DFT results

r2SCAN run on bcc Mo Σ11 (113)[1-10] symmetric tilt grain boundary containing Cl, replacing molybdenum 1.8 Å from the grain-boundary plane, one solute atom for every 0.99 nm² (remark: this method missed its lab check; the solute relaxes over 1 Å off that site) finished: E_seg relative to a substitutional site in bulk Mo (negative if bound) = -2.03 eV
PBE0-D3(BJ) run on gas-phase reaction Zr(NMe2)3(hmds) → Zr(NMe2)3 + hmds, hmds: bis(trimethylsilyl)amido (remark: not checked against measurements) finished: DH_298 (bond dissociation enthalpy) = 448.1 kJ mol⁻¹, entropy of reaction at 298 K and 1 bar = 224 J/(mol K)